First-principles data

amorphous Hf57Ta29Zr14 oxide by DFT-r2SCAN (remark: a learned potential made the glass) → static relative permittivity 19.829
(SiO₂)₀.₄₆₂(Al₂O₃)₀.₁₇₉(SrO)₀.₂₅₆(B₂O₃)₀.₁₀₃ glass by DFT-r2SCAN (remark: a learned potential made the glass) → static relative permittivity 6.926
amorphous Ta51Ba25Si17Zr7 oxide by DFT-r2SCAN (remark: a learned potential made the glass) → static relative permittivity 14.336
Si₀.₈₅Al₀.₀₉B₀.₀₆O₀.₅₅₈N₀.₉₁₁ glass by DFT-r2SCAN (remark: a learned potential made the glass) → static relative permittivity 7.013
amorphous Al52Ti26Zr13Bi9 oxide by DFT-r2SCAN (remark: a learned potential made the glass) → static relative permittivity 16.638
Ge₃₄As₂₉Se₃₇ glass by DFT-r2SCAN (remark: a learned potential made the glass) → static relative permittivity 17.113
(SiO₂)₀.₉₅₈(Al₂O₃)₀.₀₄₂ glass by DFT-r2SCAN (remark: a learned potential made the glass) → static relative permittivity 3.910
(SiO₂)₀.₆₉(MgO)₀.₃₁ glass by DFT-r2SCAN (remark: a learned potential made the glass) → static relative permittivity 5.502